First-principles data

crystal & space group & system & theory & remark & result \\
\hline
gas-phase dissociation c-C4H6F2 → C4H5F2 (SMILES FC1(F)[CH]CC1) + H & - & parent molecule: 1,1-difluorocyclobutane & CCSD(T)//ωB97X-D3(BJ) & not checked against measurements & bond dissociation energy at 0 K 4.32 eV \\
H interstitial in amorphous Ga2O3 & - & independent structural model 8 with 180 atoms & DD-PBE0 & a learned potential made the glass; not checked against measurements & transition level below conduction band (+1/-1, between each charge's most stable site, counting only the hydride at -1) 0.41 eV; transition level below conduction band (+1/-1, between each charge's most stable site) 0.41 eV \\
clean Si0.75Ge0.25(001)-(2×1) & - & reaction Si2H6(g) → Si2H5* + H* (dissociative adsorption) at the two atoms of one dimer (bare Si and bare Si), 2.41 nm² slab cell & transition-state theory on RPBE//r2SCAN+rVV10 & r2SCAN+rVV10 missed its lab check on barriers; one random arrangement of the alloy & log10 of the rate of crossing the barrier in s⁻¹ (from the gas at 1 Torr, per free site, 400 °C) -1.8; log10 of the rate of crossing the barrier in s⁻¹ (from the gas at 1 Torr, per free site, 600 °C) -1.1; log10 of the rate of crossing the barrier in s⁻¹ (from the gas at 1 Torr, per free site, 800 °C) -0.6; log10 of the rate of crossing the barrier in s⁻¹ (from the gas at 1 Torr, per free site, 1000 °C) -0.2 \\
TiN & Fm-3m, cubic & [110] compression with full transverse and shear relaxation & DFT-r2SCAN & - & strain energy (at 0.8% compressive strain) 0.9 meV/atom; strain energy (at 2% compressive strain) 5.8 meV/atom; strain energy (at 4% compressive strain) 24.1 meV/atom; strain energy (at 6% compressive strain) 55.9 meV/atom; strain energy (at 8% compressive strain) 102.6 meV/atom; strain energy (at 10% compressive strain) 166.6 meV/atom \\
the aqueous cleavage of the Si-H bond of Si(SiH3)3-H (a cluster model of silicon) by H3PO4 & - & 3 further explicit waters, etchant at 1 mol/L, direct path with no adduct & LC-ωPBE-D3(BJ)/SMD//B3LYP-D4 & this method missed its lab check & Gibbs energy barrier at 25 °C (largest rise from the reactants or any minimum reached first) 115.0 kJ/mol; log10 of the Eyring rate per bond in s⁻¹ (25 °C, 1 mol/L of etchant) -7.4 \\
the reaction CH2C(CH2)CH2O* → CH2C(CH)CH2O* + H* on Ru(10-15) & - & - & RPBE//rev-vdW-DF2 & not checked against measurements & reaction energy (each species adsorbed separately) 0.31 eV \\
MeOH adsorbed on Ge(100)-(2×1), with one H on each dimer atom & - & coverage 0.78 per nm², intact & HSE06-D3//r2SCAN+rVV10 & not checked against measurements & adsorption energy (negative if bound) -0.30 eV \\
zinc-blende GaAs & F-43m & I on As's site, charge +2, no free-carrier scattering, 1e20 defects/cm³ & PBEsol (partly with r2SCAN force constants) + T-matrix and Boltzmann transport & the same calculation in r2SCAN missed its lab check on dopants that give free carriers & lattice thermal conductivity at 300 K (with only the defect's mass change) 30.9 W/(m K) \\
a free-standing (100) film of 7 cation layers cut from body-centred tetragonal (P42/mnm) AlN & - & indexed on a 5.3 × 5.3 × 3.1 Å cell, bare & one-shot HSE06 on r2SCAN+rVV10 orbitals and geometries & not checked against measurements & surface energy (mean of both faces) 1.67 J/m2; energy relative to the bulk wurtzite (P63mc) phase 309.8 meV per cation; energy of the crystal that it was cut from relative to the bulk wurtzite (P63mc) phase 66.6 meV per cation \\
surface decomposition of COOH* to CO2* + H* on the Si termination of tetragonal-phase MoSi2(112) & - & - & rev-vdW-DF2 & - & O-H distance in the transition state (breaking bond) 1.28 Å; magnitude of the transition state's imaginary frequency (rigid slab) 1226 cm-1; net Bader charge on the adsorbate in the transition state -1.07 e; zero-point correction to the forward barrier -0.15 eV \\
(Be, W) co-doped TiO2 in the α-PbO2 structure (1 Be and 1 W on Ti sites per 8 f.u.) & - & lowest in energy of the arrangements tried, cell shape and volume relaxed & DFT (LDA) & the same calculation in r2SCAN+rVV10 missed its lab check; the rutile cell is partly reconstructed; the α-PbO2-type cell is partly reconstructed; these methods wrongly put other TiO2 phases below rutile; the α-PbO2-type cell's phonons weren't tested & energy relative to the rutile phase -33.6 meV per formula unit \\
beta-Si3N4 & - & Cr_Si, μ_tot(q = -1) = 3 μB, μ_tot(q = -2) = 4 μB & DD-r2SCAN & such values missed their lab check & vertical emission energy if radiative (electron capture at charge -1) 1.50 eV; vertical photoionization energy (electron release from charge -2) 3.12 eV; vertical emission energy if radiative (hole capture at charge -2) 3.83 eV; vertical photoionization energy (hole release from charge -1) 5.45 eV \\